amorphous Ga2O3, Ga atom (with a share of the trapped electrons; neighbours O at 1.92, 2.03, 2.10 and 2.14 Å; nearest metal Ga at 2.52 Å; 2.58 Å from the defect) at an O vacancy holding one H (charge -1; as H on metal; the missing O was bonded to 3 Ga; nearest metals Ga at 2.0 Å, Ga at 2.0 Å, Ga at 2.6 Å, Ga at 2.7 Å and Ga at 3.0 Å) by HSE06 ΔSCF on r2SCAN geometries (remark: not checked against measurements; a learned potential made the glass; metals trap two of the electrons; without the cell's charged background, about 0.2 eV higher per unit of positive charge) => core-level Ga 2p binding-energy shift (relative to its element's mean in the defect-free film) -0.35 eV